Computed values

crystal, symmetry, theory, result
Fe2O3, Pna21, r2SCAN+U, m*_DOS (electrons) 7.4 m_e; conduction band effective density of states N_c at 300 K 5e+20 cm⁻³; gap to the next-higher conduction band in the same spin channel 0.00 eV; opposite-spin CB edge relative to the overall CB minimum 0.12 eV; m_h 4.2 m_e; hole density-of-states effective mass 3.9 m_e
VCo3Zn2 intermetallic, "Cmmm, no. 65", r2SCAN meta-GGA, 3d-projected electron count per V site in the occupied bands 4.0; DOS-weighted average of E − E_F over occupied V 3d states -2.52 eV; 3d-projected electron count per Co site in the occupied bands 8.0; DOS-weighted average of E − E_F over occupied Co 3d states -2.19 eV; 3d-projected electron count per Zn site in the occupied bands 9.9; DOS-weighted average of E − E_F over occupied Zn 3d states -7.37 eV
Ba2SrSn2Sb4 (barium strontium tin antimonide), "C2/m, no. 12", r2SCAN+rVV10, real dielectric function ε_1(633 nm) 10; imaginary part of the dielectric function at 633 nm 13
Ag8InSn2 intermetallic, "C2/m, no. 12", r2SCAN meta-GGA, volume per atom 20.2 Å³ per atom